When the strontium hafnium titanium oxide Sr2HfTiO6 (I4/m) (+1.5% (001) biaxial strain) is calculated with PBEsol, the out-of-plane strain ε_⊥ for the (001) orientation is -0.858 %.

We ran r2SCAN+SOC on SnSi2Ge3 (Imm2) (+1% axial strain in the [001] direction) and found that its theoretical energy band gap is 0.45 eV.